Simulation summary

intermetallic HoAu<sub>3</sub>Al<sub>7</sub> in No. 167 was studied in r2SCAN meta-GGA, where its λ equals 0.21, its proportion of the total e-ph coupling strength λ carried by the three lowest-lying branches equals 11 %, its SC transition temperature with 4f magnetism ignored equals 0.00 K, its anisotropic-gap critical temperature with the 4f electrons treated as non-magnetic equals 0.00 K, its Sommerfeld constant γ including the electron-phonon factor (1 + λ) equals 5.8 mJ/(K² mol of formula units) and its electronic density of states N(E<sub>F</sub>) for both spin directions equals 0.18 per eV per atom.
bismuth indium sulfide (Bi<sub>4</sub>In<sub>2</sub>S<sub>9</sub>) in No. 165 (temp. 300 K) was studied in r2SCAN+rVV10, where its cubic-to-harmonic force ratio in percent at classical thermal displacements equals 20, its % of heat-carrying phonon scattering from 4ph processes equals 9 and its coherence contribution to lattice thermal conductivity in percent equals 34.
Within r2SCAN+SOC, electrons in RhSb2 in P21/c (remark: The undoped crystal's own electrons and holes change the coefficient by 10 μV/K or more up to 10¹⁹ per cm³ at 300 K, up to 10²⁰ at 600 K and up to 10²⁰ at 900 K, and the second set's often at heavier doping and lower temperature too. Those values hang on the gap, and on giving electrons and holes the same relaxation time. HSE06 gives these bands a gap of 0.14 eV) is found to have a Seebeck coefficient at 600 K and a carrier concentration of 1e+18 cm⁻³ of -9 uV/K, a Seebeck coefficient at 600 K and a carrier concentration of 1e+19 cm⁻³ of -45 uV/K, a Seebeck coefficient at 600 K and a carrier concentration of 1e+20 cm⁻³ of -213 uV/K and a Seebeck coefficient at 600 K and a carrier concentration of 1e+21 cm⁻³ of -123 uV/K.
Within r2SCAN meta-GGA, the Se 3d core level of Cu2CdSiSe2S2 in C2 (reference: 2H-NbSe2, in space group 194) is found to have a BE relative to the VBM of 54.35 eV, a core-level binding energy shift of 1.25 eV, an initial-state BE shift of 0.56 eV and a core-level shift due to final-state effects of 0.69 eV.
americium oxybromide (AmOBr) in No. 129 (temp. 600 K) was studied in r2SCAN+rVV10, where its a-axis lattice thermal conductivity equals 3.3 W/(m·K), its phonon thermal conductivity along b equals 3.3 W/(m·K) and its κ<sub>L</sub> along c equals 0.42 W/(m·K).
Within r2SCAN+rVV10, cesium terbium sulfide (CsTbS<sub>2</sub>) in No. 166 is found to have a Cs phonon band center of 66 cm⁻¹, a Tb phonon band center of 107 cm⁻¹ and a S phonon band center of 218 cm⁻¹.
La3InO6 in Cmc21 (at 300 K) was studied in r2SCAN meta-GGA, where its cubic-to-harmonic force ratio in percent at classical thermal displacements equals 18, its % of heat-carrying phonon scattering from 4ph processes equals 7 and its coherence contribution to lattice thermal conductivity in percent equals 12.
Within r2SCAN+rVV10 and r2SCAN, cesium bismuth bromide (Cs<sub>3</sub>Bi<sub>2</sub>Br<sub>9</sub>) in No. 164 is found to have a frequency ω of the strongest infrared-active mode of 131 cm⁻¹, a band strength A of the most intense IR absorption of 685 km/mol, a sum of infrared (IR) band intensities of 1674 km/mol and a max. polar LO freq. of 190 cm⁻¹.